First-principles data

With PBEsol+U, we obtain for half-Heusler PtSbTm (remark: doubtful: the run may have ended in a false, metastable or unconverged electronic or spin state) a net spin moment of 0.58 Bohr magnetons per atom.
With PBEsol+DMFT, we obtain for NOTi2 [P-62m] (2/2 superlattice) a theoretical VBM–CBM gap of 0.00 eV.
Calculations on AsPSbY3 [P4/mmm] (1/1 superlattice) with hybrid DFT (HSE06) yield a heat of formation of -1.63 eV/atom.
With PET-MAD-S 1.6 (machine-learned potential), we obtain for Pd2In3Ga intermetallic [Pn-3m] a Voigt-Reuss-Hill Poisson ratio ν_VRH of 0.411, a longitudinal sound speed in the polycrystalline material of 3.669 km s⁻¹, a transverse acoustic velocity v_T in polycrystalline form of 1.429 km s⁻¹ and an elastic Debye temperature θ_D of 175.1 K.
Calculations on rock-salt InN [Fm-3m] with DFT-PBEsol yield a density of states N(E) averaged over approximately E_F ± 0.4 eV of 0.100 states/eV per atom.
With hybrid DFT (HSE06), we obtain for AgCuN4P2 [P222_1] (2/2 superlattice) (remark: doubtful: two programs disagree under PBEsol) a heat of formation of -0.22 eV/atom.
With DFT-PBEsol, we obtain for NbCu2Al intermetallic [P4/mmm] a heat of formation of -0.13 eV/atom.
With DFT (r2SCAN), we obtain for Cd2SSeTe2Zn2 [P-4] (2/2 superlattice) an electron band mass of 0.11 m_e.
Calculations on Ti4Co intermetallic [I4/m] with DFT (r2SCAN) yield a unit-cell parameter a of 7.083 angstrom, a c lattice constant of 3.053 angstrom, a density of 5.430 g/cm^3, an average nearest-neighbor distance of 2.571 angstrom and a mean Co–neighbor distance (8 nearest neighbors) of 2.571 angstrom.
Calculations on C2HfSi [Pmc2_1] with RPA@r²SCAN yield a heat of formation of -0.21 eV/atom.
Calculations on F2OTa [P4/mmm] with r²SCAN+rVV10 yield a density of states N(E) averaged over approximately E_F ± 0.4 eV of 0.456 states/eV per atom.
Calculations on Ca2Mg2TaNbN6 [C2] (1 + 1 superlattice) with rSCAN yield a theoretical VBM–CBM gap of 1.61 eV.
Calculations on BiNbO4 (bismuth niobium oxide) [Cmc2_1] with DFT-PBEsol yield a lowest photon energy hν with α ≥ 10 μm⁻¹ of 3.199 eV, a reflectance (589 nm) of 23.19 %, a RI at 589 nm of 2.858, a k (589 nm) of 0.000, a RI at 193 nm of 1.864 and a k (193 nm) of 1.671.
Calculations on Sc4Ru2LiCu [P4/mmm] (1 + 1 superlattice) with hybrid DFT (HSE06) yield a mean atomic volume of 16.9 Å3/atom.
Calculations on F2MgP2Sr2Zn [P-4m2] (1/1 superlattice) with hybrid DFT (HSE06) yield a density of 3.969 g/cm^3, an average nearest-neighbor distance of 2.508 angstrom, a unit-cell parameter a of 4.096 angstrom, a c lattice constant of 9.099 angstrom, a mean Mg–neighbor distance (4 nearest neighbors) of 2.531 angstrom and a mean Zn–neighbor distance (4 nearest neighbors) of 2.531 angstrom.
Calculations on Ta3Fe intermetallic [Cmcm] with WC yield a density of states N(E) averaged over approximately E_F ± 0.4 eV of 0.835 states/eV per atom.
With HSE06+BSE, we obtain for Sr2GaNbO6 (strontium gallium niobium oxide) [Fm-3m] a binding energy of the lowest zero-momentum exciton of 0.821 eV and a 589 nm refractive index with excitonic contributions included of 2.195.
Calculations on Li2AgAuP4 (lithium silver gold phosphide) [P1] (1/1 superlattice) with DFT (r2SCAN) (remark: doubtful) yield a hole effective mass (harmonic mean over directions) of 0.431 m_e.
Calculations on Hf2IrPdSi2 (hafnium iridium palladium silicide) [Pmc2_1] (1/1 superlattice) with DFT (r2SCAN) yield a density of 12.44 g/cm^3, an average nearest-neighbor distance of 2.546 angstrom, a unit-cell parameter a of 3.876 angstrom, a b lattice parameter of 7.502 angstrom, a c lattice constant of 6.532 angstrom and a mean Pd–neighbor distance (12 nearest neighbors) of 2.814 angstrom.
Calculations on PdAu intermetallic [Fd-3m] (2/2 superlattice) with r²SCAN-L yield a density of states N(E) averaged over approximately E_F ± 0.4 eV of 0.696 states/eV per atom.
Calculations on LiLuPdGe [F-43m] with DD-PBE0 yield a theoretical VBM–CBM gap of 0.49 eV.
Calculations on HfZrO4 (hafnium zirconium oxide) [Pm] (3/3 superlattice) with hybrid DFT (HSE06) (remark: doubtful) yield a hole effective mass (harmonic mean over directions) of 2.693 m_e.
With DFT (r2SCAN), we obtain for In4STe [Cm] (1/1 superlattice) a heat of formation of -0.32 eV/atom.
Calculations on Ca2CdS2Se2Zn [Pmm2] (1/1 superlattice) with DFT (r2SCAN) yield an electron band mass of 0.24 m_e.